{"formula": "La2CoGe2", "sg": "C2/m", "xc": "DFT-r2SCAN", "44 component of the elastic stiffness tensor in Voigt notation [GPa]": 49.9, "55 component of the elastic stiffness tensor in Voigt notation [GPa]": 40.3, "66 component of the elastic stiffness tensor in Voigt notation [GPa]": 42.9, "15 component of the elastic stiffness tensor in Voigt notation [GPa]": -8.7, "25 component of the elastic stiffness tensor in Voigt notation [GPa]": -0.8, "35 component of the elastic stiffness tensor in Voigt notation [GPa]": -20.8}
{"formula": "Zr3NbCo8", "sg": "R3m, rhombohedral", "xc": "DFT-r2SCAN", "11 component of the elastic stiffness tensor in Voigt notation [GPa]": 287, "12 component of the elastic stiffness tensor in Voigt notation [GPa]": 128, "13 component of the elastic stiffness tensor in Voigt notation [GPa]": 110, "33 component of the elastic stiffness tensor in Voigt notation [GPa]": 305, "44 component of the elastic stiffness tensor in Voigt notation [GPa]": 69.9, "14 component of the elastic stiffness tensor in Voigt notation [GPa]": -21.3}
{"formula": "Cu2HgGeSe2S2", "sg": "Fmm2, orthorhombic", "xc": "DFT-r2SCAN", "44 component of the elastic stiffness tensor in Voigt notation [GPa]": 34.6, "55 component of the elastic stiffness tensor in Voigt notation [GPa]": 33.9, "66 component of the elastic stiffness tensor in Voigt notation [GPa]": 16.3}
{"formula": "RhPt5", "sg": "P4/mmm, tetragonal", "xc": "DFT-r2SCAN", "11 component of the elastic stiffness tensor in Voigt notation [GPa]": 398, "12 component of the elastic stiffness tensor in Voigt notation [GPa]": 175, "13 component of the elastic stiffness tensor in Voigt notation [GPa]": 218, "33 component of the elastic stiffness tensor in Voigt notation [GPa]": 342, "44 component of the elastic stiffness tensor in Voigt notation [GPa]": 78.3, "66 component of the elastic stiffness tensor in Voigt notation [GPa]": 55.9}
{"formula": "Sr2Pd2Ag3", "sg": "C2/m, monoclinic", "xc": "DFT-r2SCAN", "44 component of the elastic stiffness tensor in Voigt notation [GPa]": 31.5, "55 component of the elastic stiffness tensor in Voigt notation [GPa]": 21.8, "66 component of the elastic stiffness tensor in Voigt notation [GPa]": 24.3, "15 component of the elastic stiffness tensor in Voigt notation [GPa]": -2.4, "25 component of the elastic stiffness tensor in Voigt notation [GPa]": 15.2, "35 component of the elastic stiffness tensor in Voigt notation [GPa]": -7.4}
{"formula": "Zn2Ti3O8", "sg": "C2/m, monoclinic", "xc": "DFT-r2SCAN", "44 component of the elastic stiffness tensor in Voigt notation [GPa]": 81.2, "55 component of the elastic stiffness tensor in Voigt notation [GPa]": 52.6, "66 component of the elastic stiffness tensor in Voigt notation [GPa]": 37.9, "15 component of the elastic stiffness tensor in Voigt notation [GPa]": 3.1, "25 component of the elastic stiffness tensor in Voigt notation [GPa]": -28.2, "35 component of the elastic stiffness tensor in Voigt notation [GPa]": -49.0}
{"formula": "Ba2LaInO5", "sg": "Cmc21, orthorhombic", "xc": "DFT-r2SCAN", "44 component of the elastic stiffness tensor in Voigt notation [GPa]": 42.7, "55 component of the elastic stiffness tensor in Voigt notation [GPa]": 28.3, "66 component of the elastic stiffness tensor in Voigt notation [GPa]": 43.5}
{"formula": "CaHPO4·2H2O", "sg": "Cc", "xc": "r²SCAN+rVV10", "46 component of the elastic stiffness tensor in Voigt notation [GPa]": -3.1}